[r2SCAN+D4] ordered NBr₀.₅Cl₀.₅ (Pmma): volumetric mass density = 1.91 g/cc, decomposition energy ΔEd (compound minus competing phases) = 33 meV atom⁻¹